DFT results

When a Zn atom (bonded to 4 O; 2.37 Å from the defect) at an O vacancy holding one H (charge -1; as H on metal; the missing O was bonded to 1 In, 2 Ga and 1 Zn; nearest metals Ga at 1.7 Å, Ga at 1.7 Å, Zn at 1.9 Å, In at 2.6 Å and Ga at 3.2 Å) in amorphous multicomponent oxide with In, Ga and Zn cations in a mole ratio of 1:3:6 is calculated with r²SCAN (remark: not checked against measurements; a learned potential made the glass; metals trap two of the electrons, and in HSE06 such forms are almost never as stable as charge +1; without the cell's charged background, about 0.2 eV higher per unit of positive charge; with the core hole its sign may differ), the ΔE_B(Zn 1s, initial state) with respect to the pristine-film Zn average is -0.28 eV and the initial-state zinc 1s core-electron binding energy minus that of the same atom without the defect is -0.08 eV.
We ran PBEsol on r2SCAN geometries on substitutional Se solute on the Ru site at a coherent (101̄1) twin boundary in Ru in No. 194 (remark: not checked against measurements) and found that its E_seg at the tighter in-plane site of the fault, negative for binding is -0.877 eV.
When an In atom (bonded to 6 O; 3.96 Å from the defect) at an O vacancy holding one H (charge +1; as H on metal; the missing O was bonded to 1 In and 3 Zn; nearest metals Zn at 1.9 Å, In at 1.9 Å, Zn at 2.1 Å, Zn at 2.6 Å and Zn at 3.3 Å) in amorphous In-Zn oxide (In:Zn = 1:1) is calculated with HSE06 on r2SCAN geometries (remark: such values missed their lab check, which had only other elements; a learned potential made the glass), the ¹¹⁵In NMR quadrupolar coupling parameter C_Q is -174 MHz.
We ran RPBE ΔSCF on r2SCAN+rVV10 geometries on a surface N atom (bonded to H and 3 Ti, and to Ti of the adsorbate; 0.1 Å above the adsorbate-free surface's top heavy atom; one of 2 alike) beside the adsorbed product of the step N-H* + TiCl4 → N-TiCl3* + HCl on TiN(111) with NH adsorbed at 100% of the lattice positions that the next N atoms would occupy (1.08 nm⁻² coverage) (remark: its lab check passed, but had no case like this; an idealized termination; the product may have lower forms) and found that its N 1s binding energy (referenced to the Fermi level, calibrated to one measured line) is 396.87 eV and its N 1s binding energy shift relative to the substrate peak is -0.35 eV.
When gaseous TiCl(NH2)2 (name: diamidochlorotitanium) is calculated with ωB97M-V without VV10//ωB97X-D3(BJ) (remark: not checked against measurements), the average static electronic dipole polarizability is 10.5 Å³.
When a Ga atom (bonded to 4 O; 3.39 Å from the defect) at an O vacancy holding one H (charge -1; as H on metal; the missing O was bonded to 3 Ga; nearest metals Ga at 1.4 Å, Ga at 1.6 Å, Ga at 2.2 Å, Ga at 3.4 Å and Zn at 3.4 Å) in amorphous GaZnO_x (Ga/Zn = 2/1) is calculated with HSE06 on r2SCAN geometries (remark: such values missed their lab check; a learned potential made the glass; metals trap two of the electrons, and in HSE06 such forms are almost never as stable as charge +1), the ⁷¹Ga NMR quadrupolar coupling parameter C_Q is 20.1 MHz.
We ran r²SCAN on the bcc W(110) / CsCl-type RhAl(110) junction (listed from the bottom up, matched at 11:6 surface cells, strained by up to 0.9%, each crystal's close-packed rows turned from the last one's by 9°) (remark: an idealized interface) and found that its areal Bader charge density of the bottom W is -0.9 e/nm² and its net Bader charge per unit area of the upper RhAl is 0.9 e/nm².
We ran r2SCAN+rVV10 on Zn6 cluster adsorbed on Si(111) with 1 ML H (H to top Si atom ratio of 1:1) (minimum-energy piled-up or vertical arrangement) and found that its shortest intracluster Zn–Zn distance is 2.52 Å, its d_min(H_surf) is 2.31 Å, its net atomic charge summed over the cluster, Bader method is 0.17 e, its net Hirshfeld spin moment of the cluster is 0.0 μ_B and its E_adh (vs. isolated cluster at its as-adsorbed geometry, positive if bound) is 0.70 eV.